First-principles data

Within HISS, interstitial oxygen in amorphous Ga2O3 (mean across sites) (remark: a learned potential made the glass; not checked against measurements; it may sooner change its charge at most sites; a lower hop is often missed) is found to have a lowest single-hop barrier (charge 0, the O-O bond passes to another pair of O) of 1.81 eV.
the CHCC* → CCC* + H* step on a η2-CuAl(001) slab with Al/Cu termination, Miller indices referred to axes b < c < a was studied in rev-vdW-DF2, where its C-H distance in the transition state (breaking bond) equals 1.67 Å, its magnitude of the transition state's imaginary frequency (rigid slab) equals 950 cm-1, its net Bader charge on the adsorbate in the transition state equals -2.72 e and its zero-point correction to the forward barrier equals -0.20 eV.
an Ag atom dissolved interstitially in amorphous Al2O3 (charge state -1, EF at midgap, averaged over the lowest-energy site of each cell) was studied in r²SCAN (remark: not checked against measurements; a learned potential made the glass; the glass settled further in some cells), where its solution energy (against bulk Ag) equals 3.60 eV and its solution energy (against a free Ag atom) equals 0.73 eV.
Within r2SCAN+rVV10, the etch step (*O)SiF3 + Cl2(g) → *OCl + SiClF3(g) (Cl2 breaking the last Si-O back bond; once the site has reacted with 2 HF) on a-SiO2 surface, F surface density 4.1 nm⁻² (Si site with initial d(Si–F) = 1.56, 1.57, 1.57 Å and d(Si–O) = 1.60 Å, 1.45 nm² supercell) (remark: one patch of a glass that a learned potential made; one site of one small amorphous model; the surface is metastable, as it has a lower form) is found to have a Si-Cl distance at the transition state (a bond that the reaction forms) of 2.88 Å, a O-Cl distance at the transition state (a bond that the reaction forms) of 1.90 Å, a Cl-Cl distance at the transition state (a bond that the reaction breaks) of 2.25 Å, a Si-O distance at the transition state (a bond that the reaction breaks) of 2.85 Å and a lower bound on the transition state's imaginary frequency of 79 cm-1.
Sb on Ge's site next to a vacancy of Ge in rutile GeO2 (P42/mnm) (in its lowest form at each charge) was studied in DD-r2SCAN (remark: not checked against measurements), where its lowest principal value of the elastic dipole (positive if it expands the crystal) (charge -3, Fermi level at the valence band top) equals 14.3 eV, its middle principal value of the elastic dipole (positive if it expands the crystal) (charge -3, Fermi level at the valence band top) equals 21.4 eV and its highest principal value of the elastic dipole (positive if it expands the crystal) (charge -3, Fermi level at the valence band top) equals 26.4 eV.
Within transition-state theory with Eckart tunneling on PBE0-D3(BJ)//ωB97X-D3(BJ), the gas-phase protolysis PtF5I + HI → PtF4I2 + HF (remark: the same calculation in ωB97M-V missed its lab check on rates; in ωB97M-V at 300 °C it's limited by collisions, so only an upper bound; a lower saddle may exist; one step's saddle wasn't found in DFT; overstated, as the saddle lies below the reactants; strong spin-orbit coupling is left out) is found to have a log10 of the rate constant in cm³ molecule⁻¹ s⁻¹ (100 °C, high-pressure limit) of -9.7, a log10 of the rate constant in cm³ molecule⁻¹ s⁻¹ (200 °C, high-pressure limit) of -9.6, a log10 of the rate constant in cm³ molecule⁻¹ s⁻¹ (300 °C, high-pressure limit) of -9.6 and a log10 of the rate constant in cm³ molecule⁻¹ s⁻¹ (400 °C, high-pressure limit) of -9.5.
Within r²SCAN, an O atom (bonded to 2 Ga and 2 Zn; 3.57 Å from the defect) at an O vacancy (charge +2; the missing O was bonded to 2 Ga and 2 Zn; nearest metals Ga at 2.1 Å, Ga at 2.3 Å, Zn at 2.4 Å, Zn at 2.7 Å and Ga at 3.6 Å) in amorphous GaZnO_x (Ga/Zn = 2/1) (remark: not checked against measurements; a learned potential made the glass; without the cell's charged background, about 0.2 eV higher per unit of positive charge; with the core hole its sign may differ) is found to have an initial-state O 1s binding-energy shift (relative to its element's mean in the defect-free film) of 0.28 eV and an initial-state O 1s binding-energy shift (relative to the same atom without the defect) of 0.22 eV.
Within PBEsol on rescaled r2SCAN geometries, Br trapped at a vacancy in Pd (Fm-3m) (remark: not checked against measurements; run without spin, though r2SCAN would give the crystal moments; the small cell strains the interstitial, raising its energy) is found to have a log10 of the vacancies per host atom needed to trap half of the Br (100 °C) of -63.8, a log10 of the vacancies per host atom needed to trap half of the Br (400 °C) of -36.2 and a log10 of the vacancies per host atom needed to trap half of the Br (800 °C) of -23.4.
An unsupported (110) film with a thickness of 1.12 nm, made of cubic W (tungsten) (No. 229) (5 atomic layers thick, top surface covered by an ordered nitrogen overlayer at 7 atoms nm⁻², T = 300 K, current ∥ [1-1-1], from atomic-sphere projections) was studied in r²SCAN, where its share of the ballistic conductance (on the adsorbed N) equals 2.4 %, its share of the ballistic conductance (layer 1 from the top) equals 21.7 %, its share of the ballistic conductance (layer 2 from the top) equals 13.4 %, its share of the ballistic conductance (layer 3 from the top) equals 14.4 %, its share of the ballistic conductance (layer 4 from the top) equals 14.5 % and its share of the ballistic conductance (layer 5 from the top) equals 33.5 %.
Within rev-vdW-DF2//r2SCAN+rVV10, the reaction CH3* → CH3(g) (desorption of a radical) at a surface Si atom on otherwise H-covered 3C-SiC(001)-2×1 (co-adsorbed H on an adjacent Si, slab supercell with 1.52 nm² surface area per side) (remark: not checked against measurements) is found to have a desorption energy of 3.52 eV.
Within harmonic transition-state theory on rev-vdW-DF2, the reaction Ni(CH2CHCH2)(Cp)* → Ni(CH2CHCH2)* + (Cp)* on Ni/Si-terminated NiSi(010) (axes b < a < c) (remark: this method missed its lab check on barriers) is found to have a log10 of the forward rate constant in s⁻¹ (200 °C) of 10.8, a log10 of the forward rate constant in s⁻¹ (300 °C) of 11.1, a log10 of the forward rate constant in s⁻¹ (400 °C) of 11.4 and a log10 of the backward rate constant in s⁻¹ (300 °C, per site at unit coverages) of -3.4.
Within HISS, a Si dangling bond (backed by two O and one Si) with added S near the interface of SiO2 on Si(110) (in the amorphous SiO2, 1.4 Å away from interface 1) (remark: one site in one model; shallow levels aren't counted; a lower structure may be missing; the passivant also bonds to other atoms) is found to have a stable charge with the Fermi level at the VBM of Si of 1 e and a stable charge with the Fermi level at the CBM of Si of -1 e.
Within CCSD(T) with a fixed core hole on r2SCAN+rVV10 geometries, an N atom (bonded to 2 C) of gaseous N,N'-dimethylacetamidine (HMe-amd) (isolated molecule) is found to have a core-level N 1s binding-energy shift (relative to N bonded to 3 H in gaseous NH3) of -2.34 eV.
A Zn atom (bonded to 5 O at 1.98 to 2.30 Å) in amorphous GaZnO_x (Ga/Zn = 1/5) (melt-quench model no. 3, without defects) was studied in r2SCAN with semicore states (remark: such values missed their lab check; a learned potential made the glass; the sign means little, as η is near 1), where its quadrupole coupling C_Q of ⁶⁷Zn equals 12.9 MHz.
C2H4 on CO/Ir(211) at a precoverage of 4.4 CO/nm² (in-plane cell area 1.82 nm²) was studied in rev-vdW-DF2, where its shortest bond from adsorbate C to surface Ir equals 2.12 Å, its C-H bond length within the adsorbate equals 1.10 Å and its C-C bond length within the adsorbate equals 1.47 Å.
Within ωB97M-V/SMD//B3LYP-D4, Mo–O bond cleavage in MoO2(OH)-OMoO2OH (a cluster model of MoO3) by HF2⁻ in aqueous solution (2 extra explicit H2O, [etchant] = 1 M, incoming ligand coordinates to the metal first) (remark: this method missed its lab check; includes the metal's uptake of water; the metal may hold too few waters; forms with a further bridge, which can be much lower, were left out) is found to have a Gibbs energy of the reactant complex relative to the separated reactants (25 °C) of -18.4 kJ/mol, a Gibbs energy of the first transition state relative to the separated reactants (Mo-F forms, 25 °C) of -12.0 kJ/mol, a Gibbs energy of the first intermediate relative to the separated reactants (with the bond whole and a new group other than water on the metal, 25 °C) of -37.6 kJ/mol, a Gibbs energy of the second transition state relative to the separated reactants (Mo-F forms and H transfer, 25 °C) of -21.9 kJ/mol, a Gibbs energy of the second intermediate relative to the separated reactants (with the bond whole and a new group other than water on the metal, 25 °C) of -40.3 kJ/mol and a Gibbs energy of the third transition state relative to the separated reactants (H transfer, 25 °C) of -27.2 kJ/mol.
Within r²SCAN, a Zn atom (neighbours O at 1.94, 2.01 and 2.10 Å; H at 1.58 Å; nearest metal Zn at 2.73 Å; 1.58 Å from the defect) at interstitial H (charge -1; as H on metal; nearest metals Zn at 1.6 Å, In at 2.6 Å, Zn at 2.7 Å, Ga at 3.1 Å and Zn at 3.1 Å) in amorphous In-Ga-Zn oxide (In:Ga:Zn = 5:1:6) (remark: such values missed their lab check; a learned potential made the glass; usually not the lowest form at this charge; includes a lasting rearrangement of the glass) is found to have a quadrupole coupling C_Q of ⁶⁷Zn of -23.4 MHz and a field-gradient asymmetry η of 0.80.
Al on Si's site next to F on O's site in ZrSiO4 (I41/amd) (charge -1, spin 1/2, about Cs symmetry, nucleus: Si with 4 O at 1.61 to 1.63 Å, 3.67 Å from the atom with the most spin, mean of 2 alike) was studied in PBEsol on HSE06 geometries, where its net spin on the atom (in its Voronoi cell) equals 0.005 electrons.
the fcc Au Σ9 (221)[1-10] symmetric tilt GB (0 K tensile test normal to the GB at fixed cross section, bicrystal model with 76 sites, 5.8 Å smallest width and 13 Å GB spacing, plane waves up to 450 eV, elongation relative to the clean bicrystal, tension positive) was studied in RPBE, where its normal stress (at 0% strain) equals 0.2 GPa, its normal stress (at 3% strain) equals 3.2 GPa, its normal stress (at 6% strain) equals 5.2 GPa, its normal stress (at 9% strain) equals 5.7 GPa and its normal stress (at 12% strain) equals 4.0 GPa.
Within r2SCAN+rVV10//rev-vdW-DF2, adsorbed Si2H6 → adsorbed SiH3SiH2 + adsorbed H on Rh(111) bearing 2.5 Me-amd ligands per nm² (1.57 nm² cell, Me-amd: N,N'-dimethylacetamidinate) (remark: not checked against measurements; it may split as it lands; an adsorbate has partly split; the slab's lower magnetic state isn't used) is found to have a reaction energy (each species adsorbed separately) of -5.14 eV.
Within r2SCAN+rVV10, the band of the Si-Cl stretch of Cl bonded to Si (one mode per cell) on Cl–Si(111) (one Si–Cl bond per surface Si) (in-plane cell area of 1.2 nm²) is found to have a mean length of the stretching bonds of 2.060 Å and a Cartesian force constant between the bond's two atoms (along the bond) of 14.7 eV/Å².
Within r2SCAN on HSE06 geometries, the carbon–vacancy complex (CB–VN) in hexagonal boron nitride (at the measured lattice, charge -1, spin 1/2, about C1 symmetry, nucleus: B with 2 N at 1.44 to 1.54 Å and 1 C at 1.71 Å, 1.71 Å from the atom with the most spin) (remark: this charge is never the stable one; in a test radical the isotropic part was over 25% off the all-electron value) is found to have an isotropic ¹¹B hyperfine coupling a of -27.9 MHz and an axial ¹¹B hyperfine coupling b (A∥ = a + 2b) of 2.05 MHz.
Substitutional molybdenum on the aluminum site (MoAl) in alpha-alumina (No. 167) (total magnetic moment 1 μB for q = +2 and 2 μB for q = +1) was studied in HISS (remark: this method missed its lab check), where its transition level above valence band (+2/+1) equals 2.59 eV and its transition level below conduction band (+2/+1) equals 6.85 eV.
Within ωB97M-V/C-PCM//B3LYP-D4, the aqueous cleavage of the Si-Ge bond of Si(OH)3-GeH3 (a cluster model of SiGe) by HF with H3O⁺ (3 further explicit waters, etchant at 1 mol/L, its parts already together, associative path) (remark: this method missed its lab check; ωB97M-V's barriers for Ge and SiGe are far above those from measured etch rates) is found to have a Gibbs energy barrier at 25 °C (largest rise from the reactants or any minimum reached first) of 90.9 kJ/mol and a log10 of the Eyring rate per bond in s⁻¹ (25 °C, 1 mol/L of preassociated etchant) of -3.1.